| Compound | Symmetry | Functional | Bulk modulus [GPa] | experiment |
|---|---|---|---|---|
| B4As3P | Pmn21 | r2SCAN | 148 | - |
| ZrCuSiAs-type LaZnAsO | P4/nmm | r2SCAN+rVV10 | 79 | - |
| Li6MgCd3Sb2O12 | P2 | r2SCAN | 107 | - |
| copper(I) phosphide | P63/mmc | r2SCAN+rVV10 | 155 | - |
| TaPd24Cu2Zn10Al11 | P-3m1 | r2SCAN | 167 | - |
| lithium magnesium manganese oxide Li2MgMn3O8 | P4332 | r2SCAN | 135 | - |
| MnF2 | Fm-3m | r2SCAN+U | 116 | MnF2 (P42/mnm): bulk modulus = 86 GPa |
| LiMgInTeO6 | Pna21 | r2SCAN+rVV10 | 131 | - |
| Rh-Sn-Bi compound Rh3SnBi | P-6m2 | r2SCAN+rVV10 | 163 | - |
| Zr2PdPt6Au | C2/m | PBEsol | 234 | - |
| silver nickel oxide Ag3Ni2O6 | P63/mcm | r2SCAN | 129 | - |
| InWO4F | C2/c | r2SCAN | 30 | - |
| manganese niobium nitride MnNb35N18 | Cm | PBEsol | 270 | - |
| KFe10GaGe2As2 | Pm | r2SCAN | 94 | - |
| Th2CdZnAs2N2 | R-3m | r2SCAN+rVV10 | 103 | - |
| scandium thorium nitride Sc9ThN10 | P4/m | r2SCAN | 199 | - |
| Lu-Hf-Co-Ga compound Lu3HfCo7Ga | R3m | r2SCAN | 129 | - |
| Nb2Fe3Al | P63/mmc | r2SCAN | 164 | - |
| lithium disilicate | Pbcn | r2SCAN | 76 | - |
| titanium nickel ruthenium boride Ti9Ni2Ru18B8 | P4/mbm | r2SCAN | 260 | - |
| Ca2HfTiO6 | P21/c | r2SCAN | 179 | - |
| Sr10Ca2Ga4Al10O32Te | I-4 | r2SCAN | 92 | - |
| Lu3Ti2Pt3 | P63/mcm | r2SCAN | 114 | - |
| platinum titanium oxide Pt2TiO6 | P42/mnm | r2SCAN+U | 256 | - |